DFT results

With dielectric-dependent range-separated hybrid r2SCAN, we obtain for freestanding 1T-SnS2 monolayer with one S vacancy (remark: such values missed their lab check) a (+2/+1) level relative to the valence band maximum of 1.53 eV, a (+2/+1) level's depth below the conduction band minimum of 2.05 eV, a vacuum-aligned ε(+2/+1) of -6.49 eV, a (+1/0) level relative to the valence band maximum of 1.89 eV, a (+1/0) level's depth below the conduction band minimum of 1.69 eV and a vacuum-aligned ε(+1/0) of -6.13 eV.
With G0W0@r2SCAN + r2SCAN+rVV10 relaxation energies, we obtain for Ti_Mo in rhombohedral MoS2 (remark: less sure for a partly filled d or f shell; not converged with the cell's size; not checked against measurements) a (-1/-2) level relative to the valence band maximum of 0.74 eV.
With HSE06, we obtain for Cu_Ga in wurtzite GaN (No. 186) (remark: less sure for a partly filled d or f shell; the host's gap may be too narrow; this method missed its lab check) a (+1/0) level relative to the valence band maximum of 0.34 eV, a (+1/0) level's depth below the conduction band minimum of 2.88 eV, a (0/-1) level relative to the valence band maximum of 1.04 eV, a (0/-1) level's depth below the conduction band minimum of 2.18 eV, a (-1/-2) level relative to the valence band maximum of 2.84 eV and a (-1/-2) level's depth below the conduction band minimum of 0.37 eV.
With HSE06, we obtain for Pb_Si in quartz (SiO2) (No. 154) (lowest formation energy configuration for each q) (remark: not checked against measurements) a (0/-1) level relative to the valence band maximum of 4.62 eV, a pressure coefficient of the (0/-1) transition level relative to the valence band maximum of 97 meV/GPa and a pressure coefficient of the (0/-1) transition level relative to the conduction band, as depth below the CBM of 8 meV/GPa.
Calculations on W_i in tetragonal TiPbO3 with HSE06 (remark: a lower state may be missing; spin-orbit coupling matters here, and is left out; less sure for a partly filled d or f shell; an unsure finite-size correction; the host's gap is unsure; the guest may have taken a host atom's site; this method missed its lab check) yield a (+6/+5) level relative to the valence band maximum of 1.74 eV and a (+6/+5) level's depth below the conduction band minimum of 1.41 eV.
With G0W0@r2SCAN + r2SCAN relaxation energies, we obtain for Cr_Al in ordered Sc0.125Al0.875N (No. 8) (chemically ordered alloy, 2a site, 4 N neighbors, mean bond length 1.91 Å) (remark: less sure for a partly filled d or f shell; an unsure finite-size correction; the carriers may be the host's own; a charge may not be stable; the host's gap may be too narrow; not converged with the cell's size; not checked against measurements) a (+3/+2) level relative to the valence band maximum of 0.42 eV.
Calculations on Zn_Sn in free-standing puckered monolayer SnSe with r2SCAN+rVV10 (remark: one charge is never the lowest in HSE06 (negative U); such values missed their lab check) yield a (0/-1) level relative to the valence band maximum of 1.45 eV, a (0/-1) level's depth below the conduction band minimum of -0.07 eV, a vacuum-aligned ε(0/-1) of -3.20 eV, a (-1/-2) level relative to the valence band maximum of 1.49 eV, a (-1/-2) level's depth below the conduction band minimum of -0.10 eV and a vacuum-aligned ε(-1/-2) of -3.16 eV.
Calculations on Ga_Ta in B-Ta2O5 (No. 15) with DD-RSH-CAM yield a (0/-1) level relative to the valence band maximum of 1.61 eV, a (0/-1) level's depth below the conduction band minimum of 4.05 eV, a (-1/-2) level relative to the valence band maximum of 2.20 eV and a (-1/-2) level's depth below the conduction band minimum of 3.46 eV.
Calculations on N_i in beta-Ga2O3 (No. 12) (overall spin moment 1 μB when the defect charge is +2, 2 μB when it is +1, metastable arrangement when it is +2) with HSE06 yield a (+2/+1) level relative to the valence band maximum of 1.47 eV and a (+2/+1) level's depth below the conduction band minimum of 2.74 eV.
With G0W0@r2SCAN + r2SCAN relaxation energies, we obtain for interstitial Ag in bixbyite In2O3 (Ia-3) (remark: a lower state may be missing; less sure for a partly filled d or f shell; the host's gap may be too narrow; not converged with the cell's size; not checked against measurements) a (+2/+1) level relative to the valence band maximum of 0.68 eV.
With r2SCAN, we obtain for C_N in wurtzite AlN (overall spin moment 0 μB when the defect charge is +5, 1 μB when it is +4, metastable arrangement when it is +4) (remark: it has rearranged away from the named sites; an unsure charge correction; one charge would lose its carrier to a band; this method missed its lab check) a (+5/+4) level relative to the valence band maximum of -0.21 eV and a (+5/+4) level's depth below the conduction band minimum of 5.11 eV.
With HSE06, we obtain for Sc adsorbed on free-standing single-layer 2H-WS2 (remark: such values missed their lab check) a (+2/+1) level relative to the valence band maximum of 0.44 eV, a (+2/+1) level's depth below the conduction band minimum of 1.92 eV, a vacuum-aligned ε(+2/+1) of -5.67 eV, a (+1/0) level relative to the valence band maximum of 1.72 eV, a (+1/0) level's depth below the conduction band minimum of 0.64 eV and a vacuum-aligned ε(+1/0) of -4.39 eV.
Calculations on an interstitial Ba in fluorinated silica glass (SiOF) containing 7% F (averaged over the lowest-energy site in each cell) with DD-PBE0 on r2SCAN geometries (remark: not checked against measurements; the glass is a bond-switching model) yield a (+2/0) level relative to the valence band maximum of 7.20 eV.
With r2SCAN, we obtain for the (Pt_Si + Sn_Si) complex in c-Si (spin state with total moment 1 μB for defect charge +1 and 0 μB for defect charge 0) (remark: the spin is unsure; this method missed its lab check) a (+1/0) level relative to the valence band maximum of 0.23 eV and a (+1/0) level's depth below the conduction band minimum of 0.54 eV.
Calculations on I_Se defect in a free-standing 2H-WSe2 monolayer with dielectric-dependent range-separated hybrid r2SCAN (remark: such values missed their lab check) yield a (+1/0) level relative to the valence band maximum of 1.52 eV, a (+1/0) level's depth below the conduction band minimum of 1.05 eV, a vacuum-aligned ε(+1/0) of -4.24 eV, a (0/-1) level relative to the valence band maximum of 2.34 eV, a (0/-1) level's depth below the conduction band minimum of 0.24 eV and a vacuum-aligned ε(0/-1) of -3.43 eV.
With r2SCAN, we obtain for N on O's site next to interstitial H in monoclinic HfO2 (P21/c) (on the O site with 3 Hf neighbours at a mean 2.08 Å, net spin 1 μB at charge +1 and 0 μB at charge 0) (remark: one charge is never the lowest (negative U); this method missed its lab check) a (+1/0) level relative to the valence band maximum of 0.54 eV and a (+1/0) level's depth below the conduction band minimum of 4.05 eV.
Calculations on Ru_i in zinc-blende GaP (No. 216) with DD-RSH-CAM (remark: a lower state may be missing; less sure for a partly filled d or f shell; a charge may not be stable; this method missed its lab check) yield a (0/-2) level relative to the valence band maximum of 2.14 eV and a (0/-2) level's depth below the conduction band minimum of 0.17 eV.
Calculations on amorphous Al2O3 with one added Ir atom (averaged over the lowest-energy site in each cell) with r2SCAN (remark: not checked against measurements; a learned potential made the glass) yield a (+3/+2) level relative to the valence band maximum of 0.94 eV, a (+2/+1) level relative to the valence band maximum of 1.49 eV, a (+1/0) level relative to the valence band maximum of 2.51 eV and a (0/-1) level relative to the valence band maximum of 2.54 eV.
Calculations on interstitial H next to interstitial O in beta-Si3N4 (P63/m) (net spin 0 μB at charge +1 and 1 μB at charge 0) with DD-r2SCAN (remark: one charge is never the lowest (negative U)) yield a (+1/0) level relative to the valence band maximum of 1.60 eV and a (+1/0) level's depth below the conduction band minimum of 5.35 eV.
With r2SCAN with HSE06 band edges, we obtain for Ce_Li in trigonal NbLiO3 (remark: a charge may not be stable; less sure for a partly filled d or f shell; the host's gap is unsure; not checked against measurements) a (+2/+1) level relative to the valence band maximum of 4.39 eV and a (+2/+1) level's depth below the conduction band minimum of 0.64 eV.
With DD-RSH-CAM + a hydrogenic model with r2SCAN's band mass, we obtain for B_i in alpha-SnO (No. 129) (remark: an unsure finite-size correction; a lower state may be missing; the host's gap may be too wide; this method missed its lab check) a (+1/0) level relative to the valence band maximum of 0.49 eV and a (+1/0) level's depth below the conduction band minimum of 0.01 eV.
With r2SCAN with HSE06 band edges, we obtain for Au_Si in 4H-SiC (site 2b, first coordination shell 4 × C, average site–C distance 1.89 Å) (remark: spin-orbit coupling matters here, and is left out; less sure for a partly filled d or f shell; the host's gap may be too narrow) a (+2/+1) level relative to the valence band maximum of 0.32 eV, a (+2/+1) level's depth below the conduction band minimum of 2.82 eV, a (+1/0) level relative to the valence band maximum of 0.76 eV, a (+1/0) level's depth below the conduction band minimum of 2.38 eV, a (0/-1) level relative to the valence band maximum of 1.75 eV and a (0/-1) level's depth below the conduction band minimum of 1.39 eV.
With HSE06, we obtain for Ge on Sb's site in orthorhombic Sb2Se3 (Pnma) (on the 4c site with 6 Se neighbours at a mean 2.95 Å) (remark: not checked against measurements) a (+3/-1) level relative to the valence band maximum of 0.48 eV and a (+3/-1) level's depth below the conduction band minimum of 0.98 eV.
Calculations on Zr_Cu in cuprite (Cu2O) with r2SCAN with HSE06 band edges (remark: spin-orbit coupling matters here, and is left out; less sure for a partly filled d or f shell; an unsure finite-size correction) yield a (+3/+1) level relative to the valence band maximum of 0.65 eV and a (+3/+1) level's depth below the conduction band minimum of 1.38 eV.
With HSE06, we obtain for Ag-for-Pt substitution in a freestanding 1T-phase PtSe2 monolayer (remark: such values missed their lab check) a (0/-1) level relative to the valence band maximum of 1.11 eV, a (0/-1) level's depth below the conduction band minimum of 0.87 eV and a vacuum-aligned ε(0/-1) of -5.02 eV.
With r2SCAN, we obtain for oxygen interstitial (O_i) in amorphous In-Ga oxide with In:Ga = 3:1 (mean of the values at the individual sites) (remark: a learned potential made the glass; not checked against measurements, and a related check on crystals missed) a (0/-2) level relative to the valence band maximum of 0.80 eV.
Calculations on Ta_i in ordered In0.125Al0.875N (No. 8) (alloy with ordered site occupancies) with DD-RSH-CAM (remark: a lower state may be missing; spin-orbit coupling matters here, and is left out; less sure for a partly filled d or f shell; a charge may not be stable; this method missed its lab check) yield a (+2/+1) level relative to the valence band maximum of 3.93 eV, a (+2/+1) level's depth below the conduction band minimum of 1.29 eV, a (+1/0) level relative to the valence band maximum of 4.17 eV and a (+1/0) level's depth below the conduction band minimum of 1.05 eV.
With r2SCAN+rVV10, we obtain for Pt adsorbed on free-standing single-layer 2H-MoSe2 (remark: such values missed their lab check) a (+1/0) level relative to the valence band maximum of -0.25 eV, a (+1/0) level's depth below the conduction band minimum of 1.82 eV, a vacuum-aligned ε(+1/0) of -5.83 eV, a (0/-1) level relative to the valence band maximum of 1.81 eV, a (0/-1) level's depth below the conduction band minimum of -0.24 eV and a vacuum-aligned ε(0/-1) of -3.77 eV.
Calculations on C_B–V_N complex in free-standing monolayer h-BN with dielectric-dependent range-separated hybrid r2SCAN (remark: such values missed their lab check) yield a (+2/+1) level relative to the valence band maximum of 0.40 eV, a vacuum-aligned ε(+2/+1) of -7.45 eV, a (+1/0) level relative to the valence band maximum of 2.97 eV, a vacuum-aligned ε(+1/0) of -4.87 eV, a (0/-1) level relative to the valence band maximum of 6.48 eV and a vacuum-aligned ε(0/-1) of -1.37 eV.
Calculations on Hf_Al in alpha-Al2O3 (No. 167) (spin state with total moment 1 μB for defect charge 0 and 0 μB for defect charge -1) with HSE06 yield a (0/-1) level relative to the valence band maximum of 7.41 eV and a (0/-1) level's depth below the conduction band minimum of 0.70 eV.
With DD-RSH-CAM, we obtain for Y_Si in hafnon (HfSiO4) (remark: the carriers may be the host's own; a charge may not be stable; this method missed its lab check) a (+3/+2) level relative to the valence band maximum of 1.20 eV and a (+3/+2) level's depth below the conduction band minimum of 7.66 eV.
With DD-RSH-CAM, we obtain for F_i in α-As2Se3 (remark: a lower state may be missing; a charge may not be stable; the guest may have taken a host atom's site; this method missed its lab check) a (+3/+1) level relative to the valence band maximum of 0.09 eV and a (+3/+1) level's depth below the conduction band minimum of 2.10 eV.